First-principles data

amorphous InGaZnO4 cooled from the melt at 3 K/ps, O atom (bonded to 3 Ga; 2.54 Å from the defect) at an O vacancy holding two H (charge +2; as one H on metal and a hydroxyl; the missing O was bonded to 3 Ga; nearest metals Ga at 1.6 Å, Ga at 2.1 Å, Ga at 2.7 Å, Ga at 2.9 Å and In at 3.4 Å)
functional: LAK on r2SCAN geometries
remark: such values missed their lab check; a learned potential made the glass; includes a lasting rearrangement of the glass
¹⁷O QCC (C_Q): 4.87 MHz